Calculated properties

1. ordered CoGe$_{0.5}$Si$_{0.5}$ in P2$_{1}$, -2.4% biaxial strain parallel to (100), zero out-of-plane strain: DFT (PBE) energy relative to the unstrained cell 20.42 meV/atom, mean in-plane stress, positive in tension -12.16 GPa
2. ordered Sn$_{0.5}$Ge$_{0.5}$ in R-3m, under biaxial strain of -3% in the (11-20) plane: PET-OMat-S (machine-learned potential) energy relative to the unstrained cell 15.35 meV/atom, mean in-plane stress, positive in tension -2.655 GPa
3. Hf$_{2}$NbO$_{6}$ in P-3m1, under biaxial strain of +1.5% in the (0001) plane: MACE-MPA-0 (machine-learned potential) energy relative to the unstrained cell 3.884 meV/atom, mean in-plane stress, positive in tension 3.781 GPa
4. ordered Hf$_{0.25}$Ti$_{0.75}$O$_{2}$ in P2/m, -1.5% biaxial strain parallel to (001), zero out-of-plane strain: SevenNet-0 (machine-learned potential) energy relative to the unstrained cell 7.892 meV/atom, mean in-plane stress, positive in tension -7.718 GPa
5. Hf$_{5}$CN$_{4}$ in R-3m, under biaxial strain of +2% in the (0001) plane: PET-OMAD-S (machine-learned potential) energy relative to the unstrained cell 12.76 meV/atom, mean in-plane stress, positive in tension 8.467 GPa
6. BaPbAl$_{4}$Te$_{8}$ in P422, under biaxial strain of +1.5% in the (001) plane: SevenNet-l3i5 (machine-learned potential) energy relative to the unstrained cell 2.196 meV/atom, mean in-plane stress, positive in tension 0.645 GPa
7. ordered Ge$_{0.75}$Si$_{0.25}$ in P-4m2, under biaxial strain of -2% in the (100) plane: PET-MAD-S 1.6 (machine-learned potential) energy relative to the unstrained cell 8.454 meV/atom, mean in-plane stress, positive in tension -3.112 GPa
8. BaPbTi$_{2}$O$_{6}$ in Imm2, under biaxial strain of -1% in the (001) plane: PET-MAD-S 1.6 (machine-learned potential) energy relative to the unstrained cell 2.570 meV/atom, mean in-plane stress, positive in tension -3.297 GPa
9. Pb$_{3}$SnS$_{4}$ in P4/mmm, under biaxial strain of +1.6% in the (110) plane: LAK energy relative to the unstrained cell 5.536 meV/atom, mean in-plane stress, positive in tension 1.922 GPa
10. Si$_{2}$GeO$_{6}$ in C222, +1.6% uniaxial deformation along [100]: rigid-ion Morse (force field) energy relative to the unstrained cell 1.407 meV/atom, uniaxial stress, positive in tension 1.905 GPa
11. CoAgCuPd in P3m1, under biaxial strain of +2.4% in the (0001) plane: EAM (force field) energy relative to the unstrained cell 8.369 meV/atom, mean in-plane stress, positive in tension 3.383 GPa
12. w-boron nitride, -1% uniaxial deformation along [1-100]: PET-OMAD-S (machine-learned potential) energy relative to the unstrained cell 1.600 meV/atom, uniaxial stress, positive in tension -8.682 GPa
13. Co$_{3}$Pt$_{2}$Cu$_{3}$ in P4mm, +3.6% [001]/[110] shear strain: EAM (force field) energy relative to the unstrained cell 4.012 meV/atom, shear stress 3.020 GPa
14. CdPTe$_{3}$ in C2/m, under biaxial strain of -3% in the (001) plane: PBE+D3(BJ) (remark: doubtful) energy relative to the unstrained cell 13.79 meV/atom
15. BiSbSeTe$_{2}$ in Cm, +2% biaxial strain parallel to (001), zero out-of-plane strain: PBE+D3(BJ) energy relative to the unstrained cell 5.980 meV/atom, mean in-plane stress, positive in tension 1.454 GPa
16. hcp elemental iron, +1.5% uniaxial deformation along [11-20]: EAM (force field) energy relative to the unstrained cell 0.474 meV/atom, uniaxial stress, positive in tension 0.616 GPa
17. indium gallium zinc oxide in R3m, -3% uniaxial deformation along [0001]: CHGNet 0.3.0 (machine-learned potential) energy relative to the unstrained cell 4.428 meV/atom, uniaxial stress, positive in tension -3.703 GPa
18. Zr$_{3}$O in P6$_{3}$22, +1.5% biaxial strain parallel to (10-10), zero out-of-plane strain: MACE-MPA-0 (machine-learned potential) energy relative to the unstrained cell 8.054 meV/atom, mean in-plane stress, positive in tension 4.527 GPa
19. aluminum orthoniobate in Cmmm, under biaxial strain of -1% in the (001) plane: PET-OMat-S (machine-learned potential) energy relative to the unstrained cell 2.506 meV/atom, mean in-plane stress, positive in tension -3.864 GPa
20. TiO2(B) in C2/m, +3.6% uniaxial strain along [001]: DFT (PBE) energy relative to the unstrained cell 7.451 meV/atom, uniaxial stress, positive in tension 5.031 GPa
21. barium cadmium tantalate in P-3m1, under biaxial strain of +1.5% in the (0001) plane: SevenNet-0 (machine-learned potential) energy relative to the unstrained cell 4.692 meV/atom, mean in-plane stress, positive in tension 3.280 GPa
22. MgZnO2 in I-42d, -1% biaxial strain in the (100) plane: PBE+D3 energy relative to the unstrained cell 0.647 meV/atom, mean in-plane stress, positive in tension -0.975 GPa
23. YInAlN3 in P3m1, -3% biaxial strain in the (0001) plane, other dimensions held: MACE-MPA-0 (machine-learned potential) energy relative to the unstrained cell 30.21 meV/atom, mean in-plane stress, positive in tension -14.46 GPa
24. CoNi3Si8 in R-3m, +1% biaxial strain in the (0001) plane: PET-MAD-S 1.6 (machine-learned potential) energy relative to the unstrained cell 2.534 meV/atom, mean in-plane stress, positive in tension 3.121 GPa
25. ordered PbS$_{0.5}$Se$_{0.5}$ in P4/nmm, under biaxial strain of -0.75% in the (001) plane: DFT (PBEsol) energy relative to the unstrained cell 1.491 meV/atom, mean in-plane stress, positive in tension -1.153 GPa
26. wurtzite indium monoantimonide, +2% biaxial strain parallel to (0001), zero out-of-plane strain: DFT (PBEsol) energy relative to the unstrained cell 7.382 meV/atom, mean in-plane stress, positive in tension 1.863 GPa
27. Fe$_{2}$Pt$_{3}$Ni in P2/m, +3% [001]/[010] shear strain: EAM (force field) energy relative to the unstrained cell 1.994 meV/atom, shear stress 1.671 GPa
28. ordered HgS$_{0.5}$Se$_{0.5}$ in P3m1, under biaxial strain of +2% in the (0001) plane: DFT (PBE) energy relative to the unstrained cell 5.584 meV/atom, mean in-plane stress, positive in tension 1.476 GPa
29. YBaCuFeO$_{5}$ in P4mm, +3% uniaxial deformation along [001], cell otherwise fixed: MACE-MPA-0 (machine-learned potential) (remark: doubtful: it relaxed to a cell whose proportions differ from the given one's by over 8%) energy relative to the unstrained cell 3.879 meV/atom, uniaxial stress, positive in tension 2.959 GPa
30. ordered ZnS$_{0.8}$Se$_{0.2}$ in R3m, -0.75% uniaxial deformation along [11-20]: Stillinger-Weber (force field) energy relative to the unstrained cell 0.274 meV/atom, uniaxial stress, positive in tension -0.494 GPa
31. Na₄SeSO₈ in #22, -3.6% uniaxial strain along [100]: r2SCAN+D3(BJ) energy relative to the unstrained cell 3.997 meV/atom, uniaxial stress, positive in tension -2.807 GPa
32. Sr3Ti2SnO9 in P4/mmm, -1.6% uniaxial strain along [001]: MACE-MPA-0 (machine-learned potential) energy relative to the unstrained cell 2.815 meV/atom, uniaxial stress, positive in tension -4.511 GPa